Calculated properties

## Ti₂ZnN MAX phase, uniaxial strain ε = +2.4% along [11̄00]
MACE-MPA-0 (machine-learned potential) results
frequency of the lowest Γ-point optical mode (negative values denote imaginary frequencies): 68.10 cm-1

## Hf1 O8 Si2 Sn1 (Cmmm), fixed SnGeSi₂O₈ cell
DFT-PBEsol results
calculated Eg: 3.52 eV

## MgCdZnTe2Se (C2)
DFT-PBEsol results
frequency of the lowest Γ-point optical mode (negative values denote imaginary frequencies): 37.48 cm-1

## KGaSiSeS3 (P1)
DFT-PBEsol results
compression modulus: 24 GPa

## Zn4SeS2Te (Cm)
DD-RSH-CAM results
calculated Eg^dir: 2.091 eV

## Ag1 Mg2 Zr2 (I4/mmm)
DFT-HSE06 results
calculated Eg: 0.00 eV

## V2 W1 (I4/mmm)
DFT-PBEsol results
remark: without LO-TO splitting
highest-frequency Γ mode without LO–TO splitting: 283 cm-1

## Ge3 O2 Se4 (P1)
DFT-PBEsol results
remark: without LO-TO splitting
highest-frequency Γ mode without LO–TO splitting: 752 cm-1

## InB3N4 (P-4m2)
MACE-MPA-0 (machine-learned potential) results
V/N: 7.9 Å³/atom

## Al1 P1 S1 Sn1 (P3m1)
optB88-vdW results
remark: without LO-TO splitting
highest-frequency Γ mode without LO–TO splitting: 366 cm-1

## C2 N2 Ni1 S1 Se1 (Cm)
optB88-vdW results
formation energy: 0.18 eV atom⁻¹

## KCaIrH6 (F-43m)
DSH results
calculated Eg: 6.19 eV